formula & case & theory & remark & result \\
\hline
clean (100)-oriented TiN surface & F atom (bonded to Mo; 3.9 Å above the adsorbate-free surface's top heavy atom) of intact adsorbed MoF6, surface concentration Γ = 0.86 nm⁻² & r²SCAN on r²SCAN+rVV10 geometries & - & initial-state Bader charge of F (no core hole) -0.61 e; q$_{Bader}$(F) with the core hole (hole charge included) 0.02 e; gain in QTAIM electron population of the adsorbate due to the core hole (exaggerates the charge transfer) 0.83 \\
dimerized Si(100) (2×1) with a monolayer of H, one on each dimer atom & F atom (in F4S, which has no bond to the surface; bonded to S; F-S 1.68 Å; one of 2 alike) of reacted SF6 (split into F4S (with no bond to the surface) and 2 × F (on Si)), surface concentration Γ = 0.85 nm⁻² & r²SCAN on r²SCAN+rVV10 geometries & other products may be lower & initial-state Bader charge of F (no core hole) -0.67 e; range of initial-state F 1s core-level shifts among like atoms (max − min) 0.17 eV \\
amorphous Al2O3 with 7.2 OH per nm² & F atom (bonded to 2 Al of the surface) of reacted XeF2 (split into Xe (with no bond to the surface) and 2 × F (on Al)), coverage 0.90 per nm² & r²SCAN on r²SCAN+rVV10 geometries & one small patch, and a learned potential made the glass; the surface is metastable, as it has a lower form; other products may be lower & initial-state Bader charge of F (no core hole) -0.88 e; q$_{Bader}$(F) with the core hole (hole charge included) -0.05 e; gain in QTAIM electron population of the adsorbate due to the core hole (exaggerates the charge transfer) 0.13 \\
Ru(0001) with one fcc-bound H atom per top-layer Ru atom & F atom (in C2H2F3O2; bonded to C; one of 3 alike) of reacted CF3COOH (turned into C2H2F3O2 (with H from the slab, on Ru)), surface concentration Γ = 0.99 nm⁻² & r²SCAN on r²SCAN+rVV10 geometries & other products may be lower & initial-state Bader charge of F (no core hole) -0.66 e; q$_{Bader}$(F) with the core hole (hole charge included) 0.06 e; gain in QTAIM electron population of the adsorbate due to the core hole (exaggerates the charge transfer) 0.28; range of initial-state F 1s core-level shifts among like atoms (max − min) 0.06 eV \\